Computed values

Ni adatom on free-standing monovacancy graphene (one C atom missing) | r2SCAN+rVV10 (remark: this method missed its lab check) | binding energy (at its deepest site, against the free atom, positive if bound) 6.65 eV | energy relative to the free atom (at the transition state for passing through) -4.68 eV | energy relative to bulk Ni (at its deepest site) -1.80 eV | energy relative to bulk Ni (at the transition state for passing through) 0.17 eV | energy relative to an adatom on the pristine sheet (at its deepest site) -5.45 eV | energy relative to an adatom on the pristine sheet (at the transition state for passing through) -3.49 eV
Zr adatom on free-standing 1L 1H-MoS2 with a V_Mo + 3V_S defect complex of adjacent sites, cut from the upper face | RPBE on r2SCAN+rVV10 geometries (remark: the same calculation in r2SCAN+rVV10 missed its lab check) | binding energy (at its deepest site, against the free atom, positive if bound) 7.67 eV | energy relative to an adatom on the pristine sheet (at its deepest site) -5.15 eV
cubic Cu (space group Fm-3m), complex of an interstitial O atom and a substitutional P_Cu defect, 108-site supercell, pair separation 3.98 Å, 1 common host neighbor, O coordinated by 6 Cu | RPBE on rescaled r2SCAN geometries (remark: not checked against measurements; may not be converged with the k-mesh) | binding energy (positive if they attract) -0.002 eV
one Ni adatom on free-standing monolayer 1H-MoS2 with two S vacancies, one per face at the closest possible separation, under 4% biaxial tensile strain | HSE06+rVV10 on r2SCAN+rVV10 geometries (remark: the same calculation in r2SCAN+rVV10 missed its lab check) | binding energy (at its deepest site, against the free atom, positive if bound) 3.70 eV | energy relative to the free atom (at the transition state for passing through) -3.39 eV | energy relative to an adatom on the pristine sheet (at its deepest site) -1.25 eV | energy relative to an adatom on the pristine sheet (at the transition state for passing through) -0.93 eV
single Rh atom on freestanding graphene with a V3 defect | r2SCAN+rVV10 (remark: this method missed its lab check) | binding energy (at its deepest site, against the free atom, positive if bound) 7.48 eV | energy relative to bulk Rh (at its deepest site) -1.70 eV | energy relative to an adatom on the pristine sheet (at its deepest site) -6.09 eV
cubic Al (space group Fm-3m), pair of substitutional copper atoms on the Al sublattice, separated by 2.89 Å, their lattice sites by 2.82 Å, 4 host atoms adjacent to both, 108-site supercell | PBEsol on rescaled r2SCAN geometries (remark: the same calculation in r2SCAN missed its lab check on indium's pairs in Cu and Ag; takes r2SCAN's k-mesh correction, which is too large for this functional; may not be converged with the k-mesh) | binding energy (positive if they attract) 0.068 eV
single Pt adatom on freestanding monolayer graphene with a divacancy edged by 4 alternating N and O dopants | HSE06+rVV10 on r2SCAN+rVV10 geometries (remark: the same calculation in r2SCAN+rVV10 missed its lab check) | binding energy (at its deepest site, against the free atom, positive if bound) 3.16 eV | energy relative to the free atom (at the transition state for passing through) -1.69 eV | energy relative to an adatom on the pristine sheet (at its deepest site) -1.57 eV | energy relative to an adatom on the pristine sheet (at the transition state for passing through) -0.09 eV
1H-MoSe2 monolayer, free-standing, with one top-side Se point vacancy and one Ir atom | RPBE on r2SCAN+rVV10 geometries (remark: the same calculation in r2SCAN+rVV10 missed its lab check) | binding energy (at its deepest site, against the free atom, positive if bound) 4.68 eV | energy relative to the free atom (at the transition state for passing through) -1.69 eV | energy relative to an adatom on the pristine sheet (at its deepest site) -2.49 eV | energy relative to an adatom on the pristine sheet (at the transition state for passing through) 0.50 eV
W adatom on free-standing 1L 1H-MoS2 with a V_Mo + 3V_S defect complex of adjacent sites, cut from the upper face | r2SCAN+rVV10 (remark: this method missed its lab check) | binding energy (at its deepest site, against the free atom, positive if bound) 9.04 eV | energy relative to the free atom (at the transition state for passing through) -8.56 eV | energy relative to bulk W (at its deepest site) -0.68 eV | energy relative to bulk W (at the transition state for passing through) -0.20 eV | energy relative to an adatom on the pristine sheet (at its deepest site) -7.11 eV | energy relative to an adatom on the pristine sheet (at the transition state for passing through) -6.63 eV
Ir adatom on monolayer 1H-MoS2 (free-standing, one S vacancy in the upper face) under 2% biaxial tension | rev-vdW-DF2 on r2SCAN+rVV10 geometries (remark: the same calculation in r2SCAN+rVV10 missed its lab check) | binding energy (at its deepest site, against the free atom, positive if bound) 5.91 eV | energy relative to the free atom (at the transition state for passing through) -2.65 eV | energy relative to an adatom on the pristine sheet (at its deepest site) -2.34 eV | energy relative to an adatom on the pristine sheet (at the transition state for passing through) 0.91 eV
one Nb atom on free-standing pristine monolayer GaS | HSE06+rVV10 on r2SCAN+rVV10 geometries (remark: the same calculation in r2SCAN+rVV10 missed its lab check; a lower state that displaces an atom of the sheet isn't counted) | binding energy (at its deepest site, against the free atom, positive if bound) 3.28 eV
one chlorine atom on suspended graphene containing a single carbon vacancy | HSE06-D3(BJ) on r2SCAN+rVV10 geometries (remark: barely checked against measurements) | binding energy (at its deepest site, against the free atom, positive if bound) 2.96 eV | energy relative to ½ Cl2 (at its deepest site) -1.64 eV
one Cr atom on free-standing pristine monolayer 1H-MoTe2 | rev-vdW-DF2 on r2SCAN+rVV10 geometries (remark: the same calculation in r2SCAN+rVV10 missed its lab check) | binding energy (at its deepest site, against the free atom, positive if bound) 2.73 eV
cubic Ir (space group Fm-3m), interstitial-interstitial C–H complex, 108-atom host supercell, solutes separated by 2.88 Å, 2 host atoms adjacent to both, 6 iridium atoms around C and 6 around H | RPBE on rescaled r2SCAN geometries (remark: not checked against measurements) | binding energy (positive if they attract) -0.023 eV
1T-ZrS2 monolayer, free-standing, with one top-side S point vacancy and one Ga atom | r2SCAN+rVV10 (remark: this method missed its lab check; a site away from the opening is lower) | binding energy (at its deepest site, against the free atom, positive if bound) 2.41 eV | energy relative to bulk Ga (at its deepest site) 0.62 eV | energy relative to an adatom on the pristine sheet (at its deepest site) 0.07 eV
1H-TaS2 monolayer, free-standing, with one top-side S point vacancy and one Mg atom | rev-vdW-DF2 (remark: the same calculation in r2SCAN+rVV10 missed its lab check) | binding energy (at its deepest site, against the free atom, positive if bound) 1.94 eV | energy relative to the free atom (at the transition state for passing through) 0.81 eV | energy relative to bulk Mg (at its deepest site) -0.58 eV | energy relative to bulk Mg (at the transition state for passing through) 2.18 eV | energy relative to an adatom on the pristine sheet (at its deepest site) 0.56 eV | energy relative to an adatom on the pristine sheet (at the transition state for passing through) 3.31 eV
one W atom on free-standing graphene with a six-atom hole (one ring) whose 6 rim atoms each carry one H | HSE06+rVV10 on r2SCAN+rVV10 geometries (remark: the same calculation in r2SCAN+rVV10 missed its lab check; a lower state that displaces an atom of the sheet isn't counted) | binding energy (at its deepest site, against the free atom, positive if bound) 1.36 eV | energy relative to an adatom on the pristine sheet (at its deepest site) -0.81 eV
single Co atom on freestanding pristine hexagonal bilayer SiO2 | rev-vdW-DF2 on r2SCAN+rVV10 geometries (remark: the same calculation in r2SCAN+rVV10 missed its lab check) | binding energy (at its deepest site, against the free atom, positive if bound) 0.12 eV | energy relative to the free atom (at the transition state for passing through) -0.09 eV
Mg adatom on free-standing monovacancy graphene (one C atom missing) | HSE06+rVV10 on r2SCAN+rVV10 geometries (remark: the same calculation in r2SCAN+rVV10 missed its lab check) | binding energy (at its deepest site, against the free atom, positive if bound) 1.96 eV | energy relative to the free atom (at the transition state for passing through) 0.95 eV | energy relative to an adatom on the pristine sheet (at its deepest site) -1.79 eV | energy relative to an adatom on the pristine sheet (at the transition state for passing through) 1.12 eV
one Al atom on free-standing monolayer 1T-PtSe2 with two Se vacancies, one in each face and as close as they can be | HSE06+rVV10 on r2SCAN+rVV10 geometries (remark: the same calculation in r2SCAN+rVV10 missed its lab check) | binding energy (at its deepest site, against the free atom, positive if bound) 5.26 eV | energy relative to the free atom (at the transition state for passing through) -4.36 eV | energy relative to an adatom on the pristine sheet (at its deepest site) -3.44 eV | energy relative to an adatom on the pristine sheet (at the transition state for passing through) -2.54 eV
one Co atom on unsupported monolayer h-BN with one missing B atom | RPBE on r2SCAN+rVV10 geometries (remark: the same calculation in r2SCAN+rVV10 missed its lab check) | binding energy (at its deepest site, against the free atom, positive if bound) 8.03 eV | energy relative to the free atom (at the transition state for passing through) -6.89 eV | energy relative to an adatom on the pristine sheet (at its deepest site) -8.03 eV | energy relative to an adatom on the pristine sheet (at the transition state for passing through) -6.88 eV
one Cu atom on free-standing monolayer h-BN with a four-atom hole (one N and its three neighbours) whose 6 rim atoms are replaced by O | RPBE on r2SCAN+rVV10 geometries (remark: the same calculation in r2SCAN+rVV10 missed its lab check) | binding energy (at its deepest site, against the free atom, positive if bound) -0.22 eV | energy relative to the free atom (at the transition state for passing through) 0.94 eV | energy relative to an adatom on the pristine sheet (at its deepest site) 0.10 eV | energy relative to an adatom on the pristine sheet (at the transition state for passing through) 0.82 eV
Ca adatom on a free-standing 1H-MoS2 monolayer with a nearest-neighbour S divacancy in the top layer | rev-vdW-DF2 on r2SCAN+rVV10 geometries (remark: the same calculation in r2SCAN+rVV10 missed its lab check; a site away from the opening is lower) | binding energy (at its deepest site, against the free atom, positive if bound) 3.74 eV | energy relative to an adatom on the pristine sheet (at its deepest site) -2.39 eV
one Cs adatom on a free-standing one-layer h-BN sheet with a single B vacancy whose 3 rim atoms are O in place of the host atoms | rev-vdW-DF2 on r2SCAN+rVV10 geometries (remark: the same calculation in r2SCAN+rVV10 missed its lab check) | binding energy (at its deepest site, against the free atom, positive if bound) 0.53 eV | energy relative to the free atom (at the transition state for passing through) 6.61 eV | energy relative to an adatom on the pristine sheet (at its deepest site) -0.23 eV | energy relative to an adatom on the pristine sheet (at the transition state for passing through) 6.91 eV
one W atom on free-standing monolayer 1H-WS2 with one W vacancy | rev-vdW-DF2 on r2SCAN+rVV10 geometries (remark: the same calculation in r2SCAN+rVV10 missed its lab check) | binding energy (at its deepest site, against the free atom, positive if bound) 15.32 eV | energy relative to an adatom on the pristine sheet (at its deepest site) -13.69 eV
individual Li atom on a free-standing 1H-WS2 membrane with a single-atom W vacancy | rev-vdW-DF2 on r2SCAN+rVV10 geometries (remark: the same calculation in r2SCAN+rVV10 missed its lab check) | binding energy (at its deepest site, against the free atom, positive if bound) 4.11 eV | energy relative to the free atom (at the transition state for passing through) -3.37 eV | energy relative to an adatom on the pristine sheet (at its deepest site) -2.82 eV | energy relative to an adatom on the pristine sheet (at the transition state for passing through) -2.08 eV
one Sn atom on free-standing monolayer 1H-MoS2 with Nb in place of one Mo | rev-vdW-DF2 on r2SCAN+rVV10 geometries (remark: the same calculation in r2SCAN+rVV10 missed its lab check) | binding energy (at its deepest site, against the free atom, positive if bound) 2.67 eV | energy relative to the free atom (at the transition state for passing through) 4.08 eV | energy relative to an adatom on the pristine sheet (at its deepest site) -1.46 eV | energy relative to an adatom on the pristine sheet (at the transition state for passing through) 5.29 eV
single Au atom on freestanding pristine monolayer PtS2 in the 1T phase | rev-vdW-DF2 on r2SCAN+rVV10 geometries (remark: the same calculation in r2SCAN+rVV10 missed its lab check) | binding energy (at its deepest site, against the free atom, positive if bound) 1.24 eV | energy relative to the free atom (at the transition state for passing through) 1.17 eV
single Ir atom on free-standing graphene with a V4 pore formed by removing a C atom together with its three nearest neighbours, 6 rim atoms each capped by one H | HSE06+rVV10 on r2SCAN+rVV10 geometries (remark: the same calculation in r2SCAN+rVV10 missed its lab check; a lower state that displaces an atom of the sheet isn't counted) | binding energy (at its deepest site, against the free atom, positive if bound) 2.98 eV | energy relative to an adatom on the pristine sheet (at its deepest site) -1.81 eV
1T-HfSe2 monolayer, free-standing, with one top-side Se point vacancy and one Mn atom | rev-vdW-DF2 on r2SCAN+rVV10 geometries (remark: the same calculation in r2SCAN+rVV10 missed its lab check) | binding energy (at its deepest site, against the free atom, positive if bound) 2.42 eV | energy relative to the free atom (at the transition state for passing through) -1.31 eV | energy relative to an adatom on the pristine sheet (at its deepest site) -0.12 eV | energy relative to an adatom on the pristine sheet (at the transition state for passing through) 0.99 eV
single Sr atom on freestanding pristine monolayer HfSe2 in the 1T phase | HSE06+rVV10 on r2SCAN+rVV10 geometries (remark: the same calculation in r2SCAN+rVV10 missed its lab check; may not be converged) | binding energy (at its deepest site, against the free atom, positive if bound) 3.17 eV | energy relative to the free atom (at the transition state for passing through) 2.17 eV
one W atom on free-standing pristine hexagonal bilayer SiO2 | rev-vdW-DF2 on r2SCAN+rVV10 geometries (remark: the same calculation in r2SCAN+rVV10 missed its lab check; a lower site may be missing) | binding energy (at its deepest site, against the free atom, positive if bound) 1.51 eV